Calculated properties

## Si(100)-(2×1):H with one H bonded to each Si of every dimer, band of the C-H stretch of CH2 bonded to two C (mixed with the antisymmetric C-H stretch of CH2 bonded to C and Si; one mode per cell) at the reacting site after the step Si-H* + Si(nPr)Cl3 → Si-Si(nPr)Cl2* + HCl, supercell cross-section 1.2 nm²
r²SCAN+rVV10 results
remark: not checked against measurements; this method's intensities are noisy on Si and Ge, and weak ones by twofold or more; the product may have lower forms
IR intensity per cell with the field normal to the surface: 0.4 km/mol

## amorphous SiO$_2$ slab bearing 4.1 OH per square nanometer of surface, band of the bend of OH bonded to Si (mixed with the Si-O stretch of OH bonded to Si; the lower in wavenumber of 2 such; one mode per cell) at the reacting site before the step O-H* + O-SiCl3* → (O)2SiCl2* + HCl (earlier: SiCl4 binds at O-H and loses Cl as HCl), supercell cross-section 1.5 nm²
r²SCAN+rVV10 results
remark: not checked against measurements; one small patch, and a learned potential made the glass
IR intensity per cell with the field normal to the surface: 130 km/mol

## β-Si$_3$N$_4$(0001) covered with NH$_2$ (6.0 nm⁻²) and NH (6.0 nm⁻²), band of the symmetric N-H stretch of weakly hydrogen-bonded NH2 bonded to Si (one mode per cell) at the reacting site after the step N-H* + SiMe3Cl → N-SiMe2Cl* + CH4, supercell cross-section 1.5 nm²
PBEsol results
remark: not checked against measurements; the product may have lower forms
IR intensity per cell with the field normal to the surface: 1.4 km/mol

## hydroxylated m-HfO$_2$($\bar{1}$11) (2.3 terminal OH and 2.3 μ-OH per nm²), band of the rock of CH3 bonded to N (the 2nd highest in wavenumber of 3 such; one mode per cell) at the reacting site after the step O-H* + SiMe2(NMe2)2 → O-SiMe2(NMe2)* + HNMe2, supercell cross-section 1.3 nm²
PBEsol results
remark: not checked against measurements; the product may have lower forms; rough, from few k-points
I$_{IR}$ per cell (in-plane, x + y): 0.9 km/mol

## Ge(100)-(2×1), with one H on each dimer atom, band of the C-H stretch of CH3 bonded to N (the higher in wavenumber of 2 such; 2 modes per cell) at the reacting site after the step Ge-H* + SiMe3(NMe2) → Ge-NMe2* + SiHMe3, 1.3 nm² cell
PBEsol results
remark: not checked against measurements; the product may have lower forms; rough, from few k-points
I$_{IR}$ per cell (in-plane, x + y): 58 km/mol

## bare AlN(10-10), band of the antisymmetric C-H stretch of CH3 bonded to Si (the higher in wavenumber of 2 such; 2 modes per cell) at the reacting site after the step SiMe3(NMe2) → SiMe3* + NMe2*, 0.9 nm² cell
PBEsol results
remark: not checked against measurements; the product may have lower forms; rough, from few k-points
I$_{IR}$ per cell (in-plane, x + y): 5.1 km/mol

## amorphous Al$_2$O$_3$ slab bearing 7.2 OH per square nanometer of surface, band of the O-H stretch of OH bonded to two Al (the 3rd highest in wavenumber of 3 such; one mode per cell), supercell cross-section 1.1 nm²
PBEsol results
remark: not checked against measurements; one small patch, and a learned potential made the glass; rough, from few k-points
I$_{IR}$ per cell (in-plane, x + y): 130 km/mol